We ran PBEsol ΔSCF on HSE06 geometries on an Al atom (bonded to 3 N at 1.92 to 1.93 Å; 0.0 Å from the defect's centre; 0.7 Å into the Al0.25Ga0.75N from the interface at the metal face (0001) of Al0.25Ga0.75N) at an Al dangling bond (backed by three N) (charge 0; spin moment 1 μB; 0.7 Å into the Al0.25Ga0.75N from the interface at the metal face (0001) of Al0.25Ga0.75N) in a stack of Si3N4 on the polar planes of Al0.25Ga0.75N (remark: atoms' shifts narrowly missed their lab check; one small model of the interface; the frozen core made Al's shifts 12% off in test molecules) and found that its initial-state part of the Al 2p shift (relative to the mean line inside the Al0.25Ga0.75N without the defect) is 0.28 eV and its final-state (screening) part of the Al 2p shift (relative to the mean line inside the Al0.25Ga0.75N without the defect) is -0.33 eV.
When Bi on Al's site in alpha-Al2O3 (space group R-3c) (charge -2, atom: Al with 6 O at 1.89 to 2.18 Å, 2.8 Å from the defect) is calculated with r2SCAN ΔSCF (remark: such values missed their lab check, which had only other elements), the initial-state part of the Al 2p shift (relative to the perfect crystal) is -0.46 eV.